[r²SCAN+rVV10] (101) face of α-cristobalite (SiO2) bearing 4.9 single silanols (≡Si–OH) per square nanometre, reaction O-SiHCl2* + H → O-SiCl2* + H2 (hydrogen abstraction by a radical; following O-H* + SiHCl3 → O-SiHCl2* + HCl; the grafted Si is bonded to one O of the surface), 1.63 nm² cell (remark: not checked against measurements; no other adsorption site was searched): adsorption energy E_ads of the reactant (negative = exothermic) = -0.02 eV